Computed values

Q: What does a photovoltaic cell's simulation (drift-diffusion, with HSE06's gap and AMSET on r2SCAN's bands) give for YZnAsO (P4/nmm, No. 129) (light: lamp, lifetime: 1, gap: HSE06, bands: semilocal)?
A: The PCE under the lamp is 4.6 %, the open-circuit photovoltage under lamp light is 0.64 V, the short-circuit current per unit incident power under lamp illumination is 101 mA/W and the PV cell fill factor in lamplight is 71 %.